First-principles data

- (100) surface of MgO, initially bare, where 5.7 O per nm² are each replaced by 2 F, recoil ejection of Mg from the surface, Mg launched straight out along the surface normal, E_recoil = 13.44 eV, 1×Mg-O + 4×Mg-F bonds, 0.16 Å under the highest atom, A = 1.41 nm², T = 0 K, one run: r2SCAN molecular dynamics net upward shift of the magnesium atom 5.29 fs into the trajectory 0.54 Å, net upward shift of the magnesium atom 10.91 fs into the trajectory 1.07 Å, net upward shift of the magnesium atom 16.14 fs into the trajectory 1.52 Å, net upward shift of the magnesium atom 23.41 fs into the trajectory 2.05 Å, net upward shift of the magnesium atom 32.16 fs into the trajectory 2.58 Å, net upward shift of the magnesium atom 40.87 fs into the trajectory 3.02 Å